Calculated properties

Within WC, F8TlV (Amm2) is found to have a calculated minimum direct band gap of 1.909 eV.
Within PBEsol, BaCuPS4 (I-4) (+4.5% biaxial strain parallel to (001)) is found to have a calculated minimum direct band gap of 2.026 eV.
Cl2PbSSr (P2/m) was studied in SOGGA11-X, where its calculated minimum direct band gap equals 4.525 eV.
ordered In0.375Ga0.5Al0.125P (Pm) was studied in TASK, where its calculated minimum direct band gap equals 1.842 eV.
Within HSE12, ordered Hf0.5Zr0.5S1.75Se0.25 (P3m1) (uniaxial strain ∥ [0001]: +2%) is found to have a calculated minimum direct band gap of 2.140 eV.
Within HSE06, CdCu2S2Se2Si (C2) ([100], [010] shear strain component = +2.25%) is found to have a calculated minimum direct band gap of 1.877 eV, a hole effective mass mh* harmonically averaged over directions of 0.448 m_e, a strain energy of 1.285 meV atom⁻¹ and a shear stress component of 0.870 GPa.
Hf3PtS2Se6 (P2/m) (uniaxial strain ∥ [010]: +1%) was studied in r2SCAN+D3(BJ), where its calculated minimum direct band gap equals 0.672 eV.
CaO4Sn2Zn (Imm2) was studied in HSE06+D3, where its calculated minimum direct band gap equals 2.544 eV.
Within HSE06, CrMo2Si6 (C222) is found to have a calculated minimum direct band gap of 0.864 eV.
Hg3Zn3SSe5 (P3m1) (on the lattice of Hg3Cd3SSe5) was studied in HSEsol, where its calculated minimum direct band gap equals 0.317 eV.
Within AM05, AgAlCd2Se4 (Cm) (uniaxial strain ∥ [100]: +1.5%) is found to have a calculated minimum direct band gap of 0.233 eV.
Within HSE06, Cs2FNbO3 (I4mm) (in the Rb2NbO3F lattice) is found to have a calculated minimum direct band gap of 3.931 eV and a hole effective mass mh* harmonically averaged over directions of 1.565 m_e.
AsKZn (P6_3/mmc) was studied in HSE06, where its calculated minimum direct band gap equals 1.093 eV and its hole effective mass mh* harmonically averaged over directions equals 0.155 m_e.
Within HISS, Pb4GeS2Se3 (R-3m) (-1.5% biaxial strain in the (11-20) plane) is found to have a calculated minimum direct band gap of 0.735 eV.
Within HSE06+D3(BJ), CH7N7O4 (Pc) (-1% biaxial strain in the (001) plane) (remark: doubtful: the cell isn't fully relaxed) is found to have a calculated minimum direct band gap of 4.111 eV, a hole effective mass mh* harmonically averaged over directions of 4.837 m_e, a strain energy of 0.060 meV atom⁻¹ and an average of the two in-plane principal stresses (tension taken as positive) of -0.142 GPa.
I6SnTl2 (Fm-3m) was studied in HSE06, where its calculated minimum direct band gap equals 0.589 eV.
BrOSb (P4/nmm) (+4.5% biaxial strain parallel to (001), zero out-of-plane strain) was studied in HSE12, where its calculated minimum direct band gap equals 2.950 eV and its hole effective mass mh* harmonically averaged over directions equals 0.843 m_e.
Within LDA, chalcopyrite CdGeP2 (I-42d) (+4.5% biaxial strain in the (001) plane) is found to have a calculated minimum direct band gap of 0.459 eV. Experimentally, unstrained CdGeP2 (I-42d) has a band gap of 1.8 eV (0 K).
CaAl2As2 (P63/mmc) (on the lattice of CaTl2As2) was studied in GW (G0W0@r2SCAN), where its calculated minimum direct band gap equals 0.531 eV.
CKN (Cc) was studied in HSE06, where its calculated minimum direct band gap equals 7.102 eV and its median optical transition energy equals 11.65 eV.
BrTe (P-1) was studied in HSE06@PBE, where its calculated minimum direct band gap equals 1.559 eV.
Within evGW0@r2SCAN, Ca4ClHN2 (R-3m) is found to have a calculated minimum direct band gap of 3.563 eV.
Within HSE06, rock-salt PbTe (Fm-3m) ([110], [001] shear strain component = +1.2%) is found to have a calculated minimum direct band gap of 1.176 eV, a strain energy of 0.242 meV atom⁻¹ and a shear stress component of 0.188 GPa. Experimentally, unstrained PbTe (rocksalt, Fm-3m) has a smallest direct gap of 0.32 eV (300 K).
CdGeO3 (R3c) (in the ZnGeO3 lattice) was studied in HSE06, where its calculated minimum direct band gap equals 3.867 eV and its median optical transition energy equals 12.42 eV.